Al2In2N2PAs (space group P1)
functional: HSE06 hybrid DFT
formation energy referenced to the I-4 phases of In4N2PAs and Al4N2PAs: -12.27 meV atom⁻¹

Al3InN2PAs (space group P1)
functional: DFT-LDA
formation energy referenced to the I-4 phases of In4N2PAs and Al4N2PAs: -5.192 meV atom⁻¹